First-principles data

When ternary skutterudite Ge3Ir2Se3 (R-3) is calculated with r²SCAN, the 4s-projected electron count per Ge site in the occupied bands is 1.5, the Ge 4s-band center vs. VBM (occupied states) is -8.64 eV, the 4p-projected electron count per Ge site in the occupied bands is 2.4, the Ge 4p-band center vs. VBM (occupied states) is -3.86 eV, the 5d-projected electron count per Ir site in the occupied bands is 7.9 and the Ir 5d-band center vs. VBM (occupied states) is -3.20 eV.
When rhombohedral Al6AuLa2Ge4 (R-3m, rhombohedral) is calculated with r²SCAN, the 5d-projected electron count per La site in the occupied bands is 2.1, the normalized first moment of the occupied La 5d projected density of states about EF is -2.85 eV, the 4f-projected electron count per La site in the occupied bands is 0.2, the normalized first moment of the occupied La 4f projected density of states about EF is -2.00 eV, the 5d-projected electron count per Au site in the occupied bands is 9.5 and the normalized first moment of the occupied Au 5d projected density of states about EF is -6.82 eV.
When Cu2AuGa (Pmmn) is calculated with r²SCAN, the Bader partial charge averaged over Cu sites is 0.12 e, the Bader partial charge averaged over Au sites is -0.72 e and the Bader partial charge averaged over Ga sites is 0.48 e.
When LaSBr (P21/c) is calculated with r²SCAN+rVV10, the me*[001] is 0.60 m_0 and the electron effective mass me* along the b direction is 1.6 m_0.
We ran r²SCAN on Sr2Ni3Ge2 (Pmma) and found that its ρλ along the worst axis is 121 ×10⁻¹⁶ Ω m².
When orthorhombic AlNaK2As2 (Ibam, orthorhombic) is calculated with r²SCAN+rVV10, the 3p-projected electron count per K site in the occupied bands is 6.0, the K 3p-band center vs. VBM (occupied states) is -14.59 eV, the 3p-projected electron count per Al site in the occupied bands is 1.9, the 4s-projected electron count per As site in the occupied bands is 1.6, the As 4s-band center vs. VBM (occupied states) is -9.68 eV and the 4p-projected electron count per As site in the occupied bands is 4.4.
We ran r²SCAN+rVV10 on monoclinic GdK3Cl6 (P21/c, monoclinic) and found that its VBM offset between the two spin channels is 0.07 eV and its width of the fully spin-polarized energy window above the CBM is 1.21 eV.
We ran r²SCAN on tetragonal HfMg2Sc3 (P4/mmm, tetragonal) and found that its C11 is 119 GPa, its C12 is 8.7 GPa, its C13 is 48.6 GPa, its C33 is 74.7 GPa, its C44 is 61.6 GPa and its C66 is 19.2 GPa.